compound & case & functional & remark & energy change on adsorption of the intact molecule (negative if bound) [eV] \\
\hline
methylated amorphous SiO2 (a model of SiOCH), with 2.8 Si-CH3 and 1.4 OH per nm² & tricarbonyl(trimethylenemethane)ruthenium adsorbed on a full inhibitor layer of pivalic acid (bound by tBuCOOH + OH* → C5H9O2* + H2O; 0.7 per nm²), 1.45 nm² cell & ωB97M-V//r2SCAN+rVV10 & not checked against measurements; one patch of a glass that a learned potential made; the slab may have a lower form & -0.59 \\